First-principles data

At the DFT-PBEsol level, Fe6CoSi (P4/mmm) shows a near-Fermi-level density of states (DOS, window half-width ≈ 0.2 eV) of 0.731 states/eV per atom, a spin polarization near the Fermi level of -9.68 % and a maximum local spin moment of 2.388 μ_B.

According to DFT (LDA), CrReO6 (P4/mmm) has a near-Fermi-level density of states (DOS, window half-width ≈ 0.2 eV) of 0.290 states/eV per atom.